Computed values

HSE06 on r2SCAN geometries predicts that a Ga atom (bonded to 4 O; 3.70 Å from the defect) at an O vacancy (charge +2; the missing O was bonded to 2 Ga and 1 Zn; nearest metals Zn at 2.6 Å, Ga at 2.9 Å, Ga at 3.0 Å, Zn at 3.1 Å and Zn at 3.2 Å) in amorphous indium gallium zinc oxide with an atomic ratio of In:Ga:Zn = 1:1:2 (remark: such values missed their lab check; a learned potential made the glass; includes a lasting rearrangement of the glass; the sign means little, as η is near 1) has a NQCC C_Q for Ga-71 of -22.3 MHz.
B3LYP-D4/C-PCM gives the aqueous cleavage of the Zr-N bond of ZrF3-NH2 (a cluster model of the oxidised surface of a nitride of Zr) by water (3 further explicit waters, in pure water, hydrolysis) (remark: this method missed its lab check; the metal has fewer neighbors than in many solids, so may react far more easily than its film; the metal may hold too few waters; ωB97M-V's barriers on metals are below measured ones) an increase in Gibbs energy at 25 °C across the pair of points setting the barrier in ωB97M-V of 55.8 kJ mol⁻¹.
RPBE//r2SCAN+rVV10 gives the reaction Zr(acnac)* + Hacnac(g) → Zr(acnac)2* + H* (on O) (acnac = 4-iminopent-2-en-2-olate) at a top Zr atom (originally bonded to 6 O) on clean (-111) facet of m-ZrO2 (lateral cell area of 1.33 nm²) (remark: not checked against measurements; a state may be metastable) a ΔE_uptake of the ligand of 0.07 eV.
r²SCAN predicts that an O atom (neighbours In at 2.09 Å (which has 6 O), In at 2.12 Å (6 O), In at 2.19 Å (5 O); 3.82 Å from the defect) at interstitial H (charge -1; as H on metal; nearest metals In at 1.9 Å, In at 2.1 Å, In at 2.9 Å, In at 3.3 Å and In at 3.4 Å) in In2O3 (amorphous) (remark: such values missed their lab check; a learned potential made the glass; usually not the lowest form at this charge) has a ¹⁷O quadrupolar coupling constant C_Q of 3.92 MHz and a quadrupole asymmetry parameter η of 0.58.
rev-vdW-DF2 gives the reaction SiBrI* → SiBr* + I* on Mo/Si-terminated tetragonal MoSi2(110) (remark: not checked against measurements) a reaction energy at infinite separation of the adsorbed species of -0.09 eV.
rev-vdW-DF2 predicts that 2L MoSSe (SeMoS–SMoSe, AbA BcB stacking) (8 GPa pressure applied perpendicular to the layers, first letter is the lowest site, anion sites in capitals) (remark: not checked against measurements; sensitive to the choice of valence shells) has an interlayer distance between facing atomic planes of 2.499 Å.
r2SCAN+rVV10 predicts that a surface Ga atom (bonded to 3 N, and to 2 F of the adsorbate; 1.8 Å below the adsorbate-free surface's top heavy atom) beside reacted MoF6 (turned into F6MoO (with O from the slab, on Ga)) on GaN(0001) with 75% OH and 25% H2O on the top-layer Ga sites (at a coverage of 0.95/nm²) (remark: the slab has an unscreened polarization field; the surface is metastable, as it has a lower form; other products may be lower) has a length of the shortest gallium–nitrogen bond of 1.94 Å, a longest Ga–N bond of 1.97 Å, a shortest Ga–F bond length to the adsorbate of 2.00 Å and a longest Ga–F bond length to the adsorbate of 2.02 Å.
TASK on r2SCAN geometries gives GaAs (F-43m) at 6.25% Sn occupancy of the As site (1.4×10²¹ Sn atoms per cm³) (periodic dopants in the neutral charge state, lattice vectors of the r2SCAN-relaxed undoped host, spin-orbit effects omitted) (remark: not checked against measurements) a cell volume times rms matrix element of the dopant potential between valence states separated by 0.78 Å⁻¹ and lying 0.29 eV from the band edge of 200 eV Å³.
r2SCAN + T-matrix and Boltzmann transport gives Li on C's site in 4H-SiC [P63mc] (4H polytype, quasi-cubic (k) C site, charge +1, Li relaxed off the site, like an interstitial beside a vacancy, no free-carrier scattering, 1e20 defects/cm³) (remark: this method missed its lab check on dopants that give free carriers; the defect's scattering is probably a little low) an in-plane (⊥ c) lattice thermal conductivity at 300 K of 145 W m⁻¹ K⁻¹ and a c-axis lattice thermal conductivity κL at 300 K of 132 W m⁻¹ K⁻¹.
r2SCAN+rVV10 gives the band of the symmetric N-H stretch of weakly hydrogen-bonded NH2 bonded to Hf and Si (one mode per cell) at the reacting site after the step N-H* + Hf(NMe2)4 → N-Hf(NMe2)3* + HNMe2 on β-Si3N4(0001) with 6.0 NH2/nm² and 6.0 NH/nm² (lateral cell size 1.5 nm²) (remark: the product may have lower forms) a mean bond distance of the stretching bonds of 1.017 Å, a Cartesian force constant of the bonded pair projected onto the bond axis of 39.7 eV/Å² and a H-bond contact distance between H and C of 2.55 Å.
HSE06-D3//r2SCAN+rVV10 gives Zr(NMe2)4 adsorbed on a free monolayer of WSe2 (molecularly adsorbed at 0.66 per nm²) (remark: not checked against measurements) a binding energy to the surface (negative if bound) of -1.23 eV.
GGA-PBEsol gives (Zn, Zr) co-doped layered hexagonal AlN with 8.33% Zn and 8.33% Zr on the cation sites, layers held flat (film constrained in plane to the (0001) net of the wurtzite phase, equibiaxial strain +1%, alloy modeled by one Al40Zn4Zr4N48 SQS) (remark: the same calculation in HSE06 missed its lab check) a computed energy band gap (counting any defect levels) of 1.79 eV.